Simulation summary

| Compound | Space group | Case | Functional | Result |
|---|---|---|---|---|
| hexagonal vanadium diboride | - | - | LDA | DOS within ~0.2 eV of EF 0.417 states/eV per atom; ⟨vF⟩ 4.788 10⁵ m/s |
| O4 Ti1 V1 | I4̄m2, tetragonal | at p = 4 GPa | LAK | DOS within ~0.2 eV of EF 0.483 states/eV per atom; spin polarisation in the vicinity of the Fermi level 99.96 %; largest atomic spin magnetic moment 1.029 μ_B |